| Compound | Symmetry | Case | Theory | Remark | Huang–Rhys S of the final charge state +2 after a vertical transition at the geometry of charge state +1 | Effective vibrational energy ħΩ of the charge +2 state along the +2/+1 configuration coordinate [meV] | Huang–Rhys S of the final charge state +1 after a vertical transition at the geometry of charge state +2 | Effective vibrational energy ħΩ of the charge +1 state along the +2/+1 configuration coordinate [meV] | Photoluminescence linewidth at 0 K for recombination of a conduction-band electron with the defect in charge state +2 [eV] | Luminescence band width at 0 K for capture of a hole by the defect with charge +1 [eV] |
|---|---|---|---|---|---|---|---|---|---|---|
| alpha-quartz SiO2 | P3221 | C on O's site next to F on O's site, net spin 1 μB at charge +2 and 0 μB at charge +1, in a metastable form at charge +1 | HISS | one charge is never the lowest (negative U); a lower electronic state was found; the pair isn't bound at some charges; one vibration describes it poorly; such values missed their lab check | 46 | 48 | 59 | 37 | 0.57 | 0.49 |